Simulation summary

monoclinic Se7Sn [P2]
functional: r²SCAN+rVV10
mean atomic volume: 26.2 Å³/atom

monoclinic CuMoS2 [Pc]
functional: r²SCAN+rVV10
E_f: -0.56 eV atom⁻¹